β-MoSi2 [P6222] by HSE06 => calculated widest gap near the Fermi level 0.555 eV, calculated gap between filled and empty levels 0.555 eV
sodium indium gallium iodide NaIn2GaI4 [P2/m, No. 10], Na_{Ga}^{0} center, 32-atom supercell by sX-LDA => calculated widest gap near the Fermi level 1.802 eV, calculated gap between filled and empty levels 1.802 eV
SrGeV2O8 [P-3], neutral Ge-on-V antisite, 36-atom cell by DD-RSH-CAM => calculated widest gap near the Fermi level 4.924 eV, calculated gap between filled and empty levels 0.000 eV, net spin moment of the cell 1 μB, largest spin moment on one atom 0.834 μB
GaAl6P4As3 [Imm2], C substituting for P (site 2 of 2), 1 in 8 by r2SCAN+D3(BJ) => calculated widest gap near the Fermi level 1.326 eV, calculated gap between filled and empty levels 0.000 eV
titanium platinum nickel germanide Ti4Pt3NiGe4 [P-4m2, No. 115] by HSE06 => calculated widest gap near the Fermi level 1.062 eV, calculated gap between filled and empty levels 1.062 eV
Si35C34O [P3] by GFN1-xTB (tight binding) => calculated widest gap near the Fermi level 1.944 eV, calculated gap between filled and empty levels 0.280 eV
Pb3Ti2SnO9 [Pmm2], neutral Ti vacancy, 30-atom cell by HSE06 => calculated widest gap near the Fermi level 2.111 eV, calculated gap between filled and empty levels 0.382 eV
sodium thallium cadmium telluride NaTlCdTe2 [C2/m, No. 12] by HSE06 => calculated widest gap near the Fermi level 1.659 eV, calculated gap between filled and empty levels 1.659 eV
4H-GeC [P63mc], neutral Ge vacancy (site 2 of 2), 32-atom cell by B1WC => calculated widest gap near the Fermi level 1.101 eV, calculated gap between filled and empty levels 0.000 eV
perovskite BaSnO3 by HSE06 => calculated widest gap near the Fermi level 2.510 eV, calculated gap between filled and empty levels 2.510 eV; vs observed: band gap = 3.2 eV (perovskite)
cadmium indium oxide CdIn2O4 [I4_1/amd, No. 141], Nb_{In} center, sublattice concentration 1/8 by DSH (remark: doubtful: the moment doesn't fit the electron count, so bands are partly filled on this k-mesh) => calculated widest gap near the Fermi level 2.527 eV, calculated gap between filled and empty levels 0.000 eV, net spin moment of the cell 1.5 μB, largest spin moment on one atom 0.584 μB
CdHgSSe [Cm, No. 8], Va_{S}^{0} center (site 4 of 4), 32-atom supercell by M05 => calculated widest gap near the Fermi level 2.496 eV, calculated gap between filled and empty levels 2.496 eV